We ran r²SCAN+rVV10 on a substitutional yttrium impurity at the bismuth site in monoclinic BiSbTe<sub>3</sub> in P2/m (alloy with ordered site occupancies) and found that its distance from the Y atom to its nearest neighbour, Te (charge 0) is 3.09 Å and its displacement of the Y atom from the lattice site (charge 0) is 0.15 Å.